{"formula": "AuTl₂", "sg": "I4/mcm, tetragonal", "xc": "r²SCAN", "magnetic moment [Bohr magnetons per atom]": 0.00}
{"formula": "NiMnF6", "sg": "Pn-3", "xc": "r2SCAN+U", "magnetic moment [Bohr magnetons per atom]": 0.62, "measured": "NiMnF6 (phase not stated): saturation moment per atom 0.569 μB (4.2 K)"}
{"formula": "SrTiGe", "sg": "P4/nmm, tetragonal", "xc": "GGA-PBE", "magnetic moment [Bohr magnetons per atom]": 0.00}
{"formula": "CaYIr₃Al", "sg": "P6̄m2, hexagonal", "xc": "r²SCAN", "magnetic moment [Bohr magnetons per atom]": 0.00}
{"formula": "CsCl-type IrAl", "xc": "GGA-PBE", "magnetic moment [Bohr magnetons per atom]": 0.00}
{"formula": "Rb₂CrO₄", "sg": "P3̄m1, trigonal", "xc": "r2SCAN+U", "magnetic moment [Bohr magnetons per atom]": 0.00}
{"formula": "KLiTe", "sg": "P4/nmm", "xc": "r²SCAN", "magnetic moment [Bohr magnetons per atom]": 0.00}
{"formula": "Rb₄MnSe₃", "sg": "Cc, monoclinic", "xc": "GGA-PBE", "magnetic moment [Bohr magnetons per atom]": 0.00}
{"formula": "HgVCl₄", "sg": "Imma, orthorhombic", "xc": "PBE+U", "magnetic moment [Bohr magnetons per atom]": 0.00}
{"formula": "NiPdO₃", "sg": "R3̄, rhombohedral", "xc": "r2SCAN+U", "magnetic moment [Bohr magnetons per atom]": 0.00}
{"formula": "CdNi₄O₈", "sg": "R3̄m, rhombohedral", "xc": "r2SCAN+U", "magnetic moment [Bohr magnetons per atom]": 0.00}
{"formula": "Sr2RuH4", "sg": "Cmcm", "xc": "r2SCANh", "magnetic moment [Bohr magnetons per atom]": 0.00}
{"formula": "LiTiPtIn", "sg": "F4̄3m, cubic", "xc": "r²SCAN", "magnetic moment [Bohr magnetons per atom]": 0.00}
{"formula": "C36 Laves phase MgNi₂", "xc": "r²SCAN", "remark": "the magnetic order is undecided", "magnetic moment [Bohr magnetons per atom]": 0.18}
{"formula": "RbNb₃O₂N₄", "sg": "Immm, orthorhombic", "xc": "r²SCAN", "magnetic moment [Bohr magnetons per atom]": 0.00}
{"formula": "K₂SiSe₃", "sg": "C2/m, monoclinic", "xc": "r2SCAN+rVV10", "magnetic moment [Bohr magnetons per atom]": 0.00}